Simulation summary

| formula | space group | theory | result |
|---|---|---|---|
| Nb7O12F9 | #146 | r²SCAN+rVV10 | largest principal value of the plasma frequency tensor 1.29 eV |
| CaPt2Al2(104) slab | #139 | r²SCAN | surface energy 1.25 J/m2 |
| KNbWO6 | #216 | r²SCANh | average volume per atom 13.1 A^3/atom |
| Sc8O7 | #164 | r²SCAN | average volume per atom 11.9 A^3/atom |